Computed values

We ran HSE06 hybrid DFT on a neutral Pd vacancy in MnPd2O6 (P-31m) (27-atom cell, from the pure elements) (remark: doubtful: it includes the strain energy of another functional's geometry) and found that its defect formation energy is 6.76 eV.
We ran BLYP on the (110) Al2Se3 surface (Imm2) (7.3 Å thick film) (remark: doubtful: it includes the strain energy of another functional's geometry) and found that its surface energy is 0.25 J/m².
When Sn on the Si site in Bi2Si2O7 (C2/m) (substituted fraction x = 1/6) is calculated with GGA-PBEsol, the substitution energy is 4.66 eV.
We ran GGA-PBEsol on a neutral vacancy on the O sublattice (site 1 of 3) in AlFeLi2O4 (Pmn21) (32 atoms per supercell, pure elements as reference) (remark: doubtful) and found that its defect formation energy is 4.40 eV.
We ran SevenNet-l3i5 (machine-learned potential) on the (101) CoNb4As surface (P4/mcc) (3.9 Å thick film) and found that its surface energy is 1.59 J/m².
We ran HSE03 on cubic Laves phase Al2La and found that its density of states within about 0.4 eV of the Fermi level is 0.504 states/eV per atom.
When a neutral Al-on-Sb antisite defect in ordered AlP0.8Sb0.2 (I-4) (40 atoms per supercell, pure elements as reference) is calculated with HSE06 hybrid DFT, the defect formation energy is 3.34 eV.
We ran rVV10 on ZrIBr2 (Amm2) and found that its density of states within about 0.4 eV of the Fermi level is 0.622 states/eV per atom.
When Co5V4 (I4/mmm) is calculated with PET-OMat-S (machine-learned potential), the energy of formation is -0.14 eV per atom.
When Al on the Ga site (next to 1 Fe and 10 Ga) in Ga12FeMn (Amm2) (substituted fraction x = 1/24) is calculated with r2SCAN+SOC (remark: doubtful: the cells may differ in a second way, such as a distortion that only some of them made, so their differences needn't come from the stated change), the density of states within about 0.4 eV of the Fermi level is 0.310 states/eV per atom.
When MgHgZn2S4 (R3m) is calculated with PET-OMat-S (machine-learned potential), the bulk modulus is 59 GPa.
We ran r2SCAN+SOC on the (11-20) Ga5Sr surface (P6/mmm) (11.4 Å thick film) and found that its work function is 3.37 eV.